Computed values

r2SCAN meta-GGA run on tetragonal Be4HgS5 (I-4, #82) finished: optical absorption threshold at 10 per micron = 3.813 eV, power reflection coefficient at 589 nm = 19.04 %, refractive index at 589 nm = 2.548, extinction coefficient k at 589 nm = 0.000, refractive index at 193 nm = 3.634, extinction coefficient k at 193 nm = 1.354
r2SCAN meta-GGA run on tetragonal TiCa2GeO6 (I4/m, #87) finished: optical absorption threshold at 10 per micron = 3.933 eV, power reflection coefficient at 589 nm = 15.03 %, refractive index at 589 nm = 2.266, extinction coefficient k at 589 nm = 0.000, refractive index at 193 nm = 2.131, extinction coefficient k at 193 nm = 0.653
rev-vdW-DF2 run on tetragonal AgH4WNSe4 (I-4, #82) finished: optical absorption threshold at 10 per micron = 1.481 eV, power reflection coefficient at 589 nm = 27.27 %, refractive index at 589 nm = 2.702, extinction coefficient k at 589 nm = 1.075, refractive index at 193 nm = 1.886, extinction coefficient k at 193 nm = 1.316
HLE17 run on chalcopyrite MgSiAs2, biaxially strained by -4.5% in the (100) plane, cell otherwise fixed finished: optical absorption threshold at 10 per micron = 2.900 eV, power reflection coefficient at 589 nm = 27.07 %, refractive index at 589 nm = 3.169, extinction coefficient k at 589 nm = 0.001, refractive index at 193 nm = 1.839, extinction coefficient k at 193 nm = 2.349
HSEsol run on monoclinic Sb4Se2S3 (C2/c, #15) finished: optical absorption threshold at 10 per micron = 1.792 eV, power reflection coefficient at 589 nm = 36.22 %, refractive index at 589 nm = 3.892, refractive index at 193 nm = 1.613, extinction coefficient k at 193 nm = 2.008
HSE06 hybrid DFT run on monoclinic TiCaP2O8 (C2/m, #12), +3.6% (100) biaxial strain finished: optical absorption threshold at 10 per micron = 4.593 eV, power reflection coefficient at 589 nm = 8.440 %, refractive index at 589 nm = 1.819, extinction coefficient k at 589 nm = 0.000, refractive index at 193 nm = 1.813, extinction coefficient k at 193 nm = 0.498
mBEEF run on CuGaO2 (Pna21), -2.4% uniaxial strain along [001] finished: optical absorption threshold at 10 per micron = 2.409 eV, power reflection coefficient at 589 nm = 15.64 %, refractive index at 589 nm = 2.225, extinction coefficient k at 589 nm = 0.387, refractive index at 193 nm = 1.901, extinction coefficient k at 193 nm = 0.690
evGW0@r²SCAN run on orthorhombic VSc2AsO8 (Amm2, #38), +1.5% (001) biaxial strain finished: optical absorption threshold at 10 per micron = 6.738 eV, power reflection coefficient at 589 nm = 8.781 %, refractive index at 589 nm = 1.842, extinction coefficient k at 589 nm = 0.000, refractive index at 193 nm = 2.375, extinction coefficient k at 193 nm = 0.037
mBJ run on orthorhombic PbS (Cmcm, #63) finished: optical absorption threshold at 10 per micron = 2.306 eV, power reflection coefficient at 589 nm = 36.26 %, refractive index at 589 nm = 4.018, refractive index at 193 nm = 1.148, extinction coefficient k at 193 nm = 1.946 [experiment: PbS (Fm-3m): refractive index 4.19 (at 6000 nm)]
DFT (PBEsol) run on Cu2ZnSiSe4 (Pmn21) finished: optical absorption threshold at 10 per micron = 2.196 eV, power reflection coefficient at 589 nm = 32.12 %, refractive index at 589 nm = 3.571, extinction coefficient k at 589 nm = 0.384, refractive index at 193 nm = 1.957, extinction coefficient k at 193 nm = 2.147
r2SCAN meta-GGA run on tetragonal Sn2CrO6 (P4_2/mnm, #136), -1.6% [110] uniaxial strain finished: optical absorption threshold at 10 per micron = 1.547 eV, power reflection coefficient at 589 nm = 13.86 %, refractive index at 589 nm = 2.020, extinction coefficient k at 589 nm = 0.509, refractive index at 193 nm = 1.962, extinction coefficient k at 193 nm = 1.113
GW (G₀W₀@r²SCAN) run on coesite (SiO2) (C2/c) finished: optical absorption threshold at 10 per micron = 10.64 eV, power reflection coefficient at 589 nm = 4.102 %, refractive index at 589 nm = 1.508, extinction coefficient k at 589 nm = 0.000, refractive index at 193 nm = 1.579, extinction coefficient k at 193 nm = 0.000 [experiment: refractive index 1.52 (moganite, at 589 nm, mean index)]